Computed values

| compound | space group | method | result |
|---|---|---|---|
| TiNb<sub>2</sub>Ge<sub>6</sub> | C222 | r²SCAN | ⟨V<sub>Bader</sub>⟩(Ti) 10.6 Å³; ⟨V<sub>Bader</sub>⟩(Nb) 14.7 Å³; ⟨V<sub>Bader</sub>⟩(Ge) 17.4 Å³ |
| Ti<sub>12</sub>IrIn<sub>3</sub> | P4/mmm | r²SCAN | ⟨V<sub>Bader</sub>⟩(Ti) 14.5 Å³; ⟨V<sub>Bader</sub>⟩(Ir) 28.0 Å³; ⟨V<sub>Bader</sub>⟩(In) 28.2 Å³ |
| TlMgF<sub>5</sub> | C2/c | r²SCAN | ⟨V<sub>Bader</sub>⟩(Tl) 14.5 Å³; ⟨V<sub>Bader</sub>⟩(Mg) 4.5 Å³; ⟨V<sub>Bader</sub>⟩(F) 15.5 Å³ |
| ScMg<sub>5</sub>Ag<sub>6</sub> | Immm | r²SCAN | ⟨V<sub>Bader</sub>⟩(Sc) 11.7 Å³; ⟨V<sub>Bader</sub>⟩(Mg) 6.4 Å³; ⟨V<sub>Bader</sub>⟩(Ag) 29.6 Å³ |
| ordered Hf<sub>0.5</sub>Ti<sub>2.5</sub>Zn<sub>2</sub> | P4/mmm | r²SCAN | ⟨V<sub>Bader</sub>⟩(Hf) 22.6 Å³; ⟨V<sub>Bader</sub>⟩(Ti) 12.9 Å³; ⟨V<sub>Bader</sub>⟩(Zn) 18.7 Å³ |
| TlIrO<sub>3</sub> | R-3 | r2SCAN+rVV10 | ⟨V<sub>Bader</sub>⟩(Tl) 26.3 Å³; ⟨V<sub>Bader</sub>⟩(Ir) 11.9 Å³; ⟨V<sub>Bader</sub>⟩(O) 12.8 Å³ |
| C18H16FNO | P21 | r2SCAN+rVV10 | ⟨V<sub>Bader</sub>⟩(C) 10.3 Å³; ⟨V<sub>Bader</sub>⟩(H) 6.7 Å³; ⟨V<sub>Bader</sub>⟩(O) 12.7 Å³; ⟨V<sub>Bader</sub>⟩(N) 11.0 Å³; ⟨V<sub>Bader</sub>⟩(F) 16.7 Å³ |
| ZnCoI4 | I41/a | r2SCAN+U+rVV10 | ⟨V<sub>Bader</sub>⟩(Zn) 15.6 Å³; ⟨V<sub>Bader</sub>⟩(Co) 15.4 Å³; ⟨V<sub>Bader</sub>⟩(I) 45.8 Å³ |